CuZn4 (I4/mmm, #139) by DFT-HSE06 → volume 14 Å³/atom
TaPt6Al (P4/mmm) by MACE-MPA-0 (machine-learned potential) → lowest optical phonon at the zone centre (negative if imaginary) 81.01 cm⁻¹
ZnNi4Sb (C2/m, #12) by DFT-r2SCAN → lattice constant a 4.408 Å, lattice constant b 7.855 Å, lattice constant c 4.401 Å, density 9.436 g/cm³, mean distance to the nearest neighbour 2.549 Å, β of the conventional cell 103.0 °
Ga3AlNP3 (Pmm2) by DFT-PBEsol → bulk modulus 100 GPa